First-principles data

Formula; Space group; Functional; Shear modulus G [GPa]; Young's modulus (Y) [GPa]
Ti6Sc5Mg7S24; #164; r²SCAN; 29; 78
RbMnAs; P4/nmm; r2SCAN+rVV10; 18; 45
Al6Fe4CaSi2; #71; r²SCAN; 86; 208
CdMoS2; P-6m2; r²SCAN; 29; 73